Calculated properties

ordered Sc0.25In0.25Al0.5N in R3m (+1.5% biaxial strain parallel to (0001)) was studied in PBEsol on HSE06 bands+SOC, where its direction-averaged μ_e at 300 K equals 127.2 cm²/Vs, its electron mobility μ_n (avg. in strained plane, T = 300 K) equals 140.6 cm²/Vs, its μ_e at 300 K (⊥ strained plane) equals 100.4 cm²/Vs, its isotropically averaged hole mobility (T = 300 K) equals 85.85 cm²/Vs, its average hole mobility in the strained plane at 300 K equals 39.21 cm²/Vs and its hole mobility μ_h normal to the plane of strain at 300 K equals 179.1 cm²/Vs.
zinc-blende BeSe in F-43m (+3.38% shear strain between [001] and [110]) was studied in PBEsol on HSE06 bands+SOC, where its direction-averaged μ_e at 300 K equals 462.0 cm²/Vs and its isotropically averaged hole mobility (T = 300 K) equals 349.1 cm²/Vs.
Within PBEsol on HSE06 bands+SOC, AlBN2 in R3m (under an applied pressure of 1.5 GPa) is found to have a direction-averaged μ_e at 300 K of 263.6 cm²/Vs, a 300 K electron mobility parallel to the basal plane of 229.2 cm²/Vs and an electron mobility μ_e in the c direction at 300 K of 332.5 cm²/Vs.
Within PBEsol on HSE06 bands+SOC, CsKCa2As2 in P4mm is found to have a direction-averaged μ_e at 300 K of 105.1 cm²/Vs, a 300 K electron mobility parallel to the basal plane of 108.2 cm²/Vs and an electron mobility μ_e in the c direction at 300 K of 99.03 cm²/Vs.